DFT results

formula  system  theory  remark  Gibbs energy of activation at 25 °C taken as the largest increase from the reactants or any preceding minimum [kJ mol⁻¹]  log10 of the pseudo-first-order Eyring rate constant per bond in s⁻¹ at 25 °C and 1 mol/L etchant
oxidation of the Ge–Si bond in the SiGe cluster model GeH2(SiH3)-SiH3 by H2O2 in aqueous solution  etchant 1 mol/L, concerted oxidation, no added explicit water molecules  LC-ωPBE-D3(BJ)/SMD//B3LYP-D4  this method missed its lab check; ωB97M-V's barriers for Ge and SiGe are far above those from measured etch rates  172.5  -17.4